Simulation summary

step SiH4* + Br* → SiH3* + HBr* on Mo(110) with a preadsorbed Br coverage of 3.6 nm⁻², surface cell area 1.12 nm² by RPBE//rev-vdW-DF2 (remark: not checked against measurements; an adsorbed state may be short-lived; it may split as it lands) => reaction energy (each species adsorbed separately) 1.76 eV